First-principles data

DFT (r2SCAN) gives a defect pair of Na replacing Cd and Cl replacing Te in cadmium telluride (charge 0, C3v symmetry, atom: the defect's Cl, with 1 Na and 3 Cd as neighbours) (remark: the cell may be too small) a largest wavenumber from the one-atom partial Hessian (rest of the lattice frozen) of 142 cm^-1, a middle principal Einstein frequency of the atom with the rest of the lattice held fixed of 107 cm^-1 and a lowest principal Einstein frequency of the atom with the rest of the lattice held fixed of 103 cm^-1.
DFT (r2SCAN) predicts that Sc on Al's site next to Si on Al's site in wurtzite AlN (P63mc) (charge +1, C1 symmetry, atom: the defect's Si, with 4 N as neighbours) has a largest wavenumber from the one-atom partial Hessian (rest of the lattice frozen) of 573 cm^-1, a middle principal Einstein frequency of the atom with the rest of the lattice held fixed of 554 cm^-1 and a lowest principal Einstein frequency of the atom with the rest of the lattice held fixed of 532 cm^-1.
DFT (r2SCAN) gives a defect pair of a C interstitial and Mg replacing Si in 4H-silicon carbide (4H polytype, charge +1, Cs symmetry, atom: the defect's Mg, with 5 C and 3 Si as neighbours) a largest wavenumber from the one-atom partial Hessian (rest of the lattice frozen) of 706 cm^-1, a middle principal Einstein frequency of the atom with the rest of the lattice held fixed of 426 cm^-1 and a lowest principal Einstein frequency of the atom with the rest of the lattice held fixed of 288 cm^-1.
DFT (r2SCAN) gives a defect pair of an O interstitial and an O interstitial in cubic yttria (Ia-3) (charge -2, C1 symmetry, atom: the defect's O nearest to O, with 1 O and 3 Y as neighbours) a largest wavenumber from the one-atom partial Hessian (rest of the lattice frozen) of 670 cm^-1, a middle principal Einstein frequency of the atom with the rest of the lattice held fixed of 509 cm^-1 and a lowest principal Einstein frequency of the atom with the rest of the lattice held fixed of 280 cm^-1.
DFT (r2SCAN) predicts that a defect pair of a Se vacancy and Cl replacing Se in 2H-tungsten diselenide (2H polytype, at the measured lattice, charge +1, C3v symmetry, atom: the defect's Cl, with 3 W as neighbours) has a largest wavenumber from the one-atom partial Hessian (rest of the lattice frozen) of 293 cm^-1, a middle principal Einstein frequency of the atom with the rest of the lattice held fixed of 283 cm^-1 and a lowest principal Einstein frequency of the atom with the rest of the lattice held fixed of 281 cm^-1.
DFT (r2SCAN) gives a defect pair of interstitial O and interstitial F in germanium (at the measured lattice, charge +1, Cs symmetry, atom: the defect's O, with 2 Ge as neighbours) a largest wavenumber from the one-atom partial Hessian (rest of the lattice frozen) of 728 cm^-1, a middle principal Einstein frequency of the atom with the rest of the lattice held fixed of 462 cm^-1 and a lowest principal Einstein frequency of the atom with the rest of the lattice held fixed of 165 cm^-1.
RPBE at r²SCAN's lattice predicts that a defect pair of Ge at a substitutional site and B at a substitutional site in cubic diamond (carbon) (charge 0, C3v symmetry, atom: the defect's B, with 3 C and 1 Ge as neighbours) has a largest wavenumber from the one-atom partial Hessian (rest of the lattice frozen) of 1025 cm^-1.
RPBE at r²SCAN's lattice predicts that a defect pair of a B vacancy and C replacing N in cubic boron nitride (charge -1, nearly C3v symmetry, atom: the defect's C, with 3 B as neighbours) has a largest wavenumber from the one-atom partial Hessian (rest of the lattice frozen) of 980 cm^-1.